{"compound": "BiScNbO6", "space_group": "P42nm, #102", "method": "HSE06 hybrid DFT", "bandgap calculated with spin–orbit coupling (SOC) [eV]": 0.00}
{"compound": "Sr3Ag2Au9", "space_group": "Immm, #71", "method": "r2SCAN meta-GGA", "bandgap calculated with spin–orbit coupling (SOC) [eV]": 0.00}